DFT results

rhombohedral Au₂Mg₃ intermetallic (space group R-3m) was studied in MS0, where its N(E) within ~0.2 eV of E_F equals 0.379 states/eV per atom.
Within DFT-LDA, Cu3AsS4 (space group P-43m) (+1% uniaxial strain along [110]) is found to have a N(E) within ~0.2 eV of E_F of 0.323 states/eV per atom.
Within rSCAN, hexagonal copper aluminum silicide (CuAl₆Si₂) (space group P-62m) is found to have a N(E) within ~0.2 eV of E_F of 0.348 states/eV per atom.
Within HISS+SOC, Ta2InAl (space group I-4m2) (on the lattice of Zr2InAl) is found to have a N(E) within ~0.2 eV of E_F of 0.456 states/eV per atom and a ⟨v_F⟩ of 3.364 10⁵ m/s.
MgYZn2Hg (space group I-4m2) was studied in vdW-DF-C09, where its N(E) within ~0.2 eV of E_F equals 0.536 states/eV per atom.
Within HSE, monoclinic tin lead silicide (Sn₂PbSi) (space group C2) is found to have a N(E) within ~0.2 eV of E_F of 0.025 states/eV per atom, a modulus of rigidity (Hill average) of 28.40 GPa, an isotropic Young's modulus in the Voigt–Reuss–Hill (VRH) scheme of 70.86 GPa, a Voigt-Reuss-Hill Poisson ratio ν_VRH of 0.248, a longitudinal wave speed c_L in a polycrystal of 3.719 km/s and a speed of sound (shear waves, polycrystal) of 2.154 km/s.
monoclinic Zn₂GaAl intermetallic (space group C2/m) was studied in r²SCAN, where its N(E) within ~0.2 eV of E_F equals 0.287 states/eV per atom and its ⟨v_F⟩ equals 14.23 10⁵ m/s.
orthorhombic TaW intermetallic (space group Pmm2) was studied in HSE (remark: doubtful: the average over energy may be far from the value at the Fermi level itself, and can even change the other way), where its N(E) within ~0.2 eV of E_F equals 0.705 states/eV per atom.
trigonal palladium cobalt indium antimonide (PdCo₂InSb) (space group P3m1) was studied in r²SCAN, where its N(E) within ~0.2 eV of E_F equals 0.673 states/eV per atom, its modulus of rigidity (Hill average) equals 56.13 GPa, its isotropic Young's modulus in the Voigt–Reuss–Hill (VRH) scheme equals 148.6 GPa, its stiffness matrix element C11 equals 227.7 GPa, its stiffness matrix element C12 equals 134.0 GPa and its stiffness matrix element C13 equals 76.63 GPa.
Within HSE, rock-salt scandium monoselenide (space group Fm-3m) (ε_biax = -0.75% in the (110) plane) is found to have a N(E) within ~0.2 eV of E_F of 0.474 states/eV per atom, a ⟨v_F⟩ of 8.378 10⁵ m/s, an energy relative to the unstrained structure of 1.216 meV per atom and an average of the two in-plane principal stresses (tension taken as positive) of -1.284 GPa.
MgNb2Ti (space group P4/mmm) (on the lattice of MgZr2Ti) was studied in r²SCAN-L, where its N(E) within ~0.2 eV of E_F equals 1.513 states/eV per atom and its ⟨v_F⟩ equals 1.891 10⁵ m/s.
Within MGGAC, Au2GeSTe2 (space group P3m1) is found to have a N(E) within ~0.2 eV of E_F of 0.496 states/eV per atom.
Y2TeS (space group R-3m) was studied in GGA-PBEsol, where its N(E) within ~0.2 eV of E_F equals 0.363 states/eV per atom, its ⟨v_F⟩ equals 3.864 10⁵ m/s, its modulus of rigidity (Hill average) equals 39.71 GPa, its isotropic Young's modulus in the Voigt–Reuss–Hill (VRH) scheme equals 102.5 GPa, its stiffness matrix element C11 equals 129.9 GPa and its stiffness matrix element C12 equals 51.87 GPa.
Within GGA-PBEsol, cubic Ni₂AuGa intermetallic (space group Fm-3m) is found to have a N(E) within ~0.2 eV of E_F of 0.579 states/eV per atom and a ⟨v_F⟩ of 5.415 10⁵ m/s.
tetragonal GaLaSiN (space group P4/nmm) was studied in r²SCAN+SOC, where its N(E) within ~0.2 eV of E_F equals 0.355 states/eV per atom.
Sc2HfIr2 (space group P-3m1) (+1.5% uniaxial strain along [11-20]) was studied in vdW-DF3-opt2, where its N(E) within ~0.2 eV of E_F equals 0.601 states/eV per atom, its energy relative to the unstrained structure equals 1.803 meV per atom and its σ_uniaxial (tensile > 0) equals 2.074 GPa.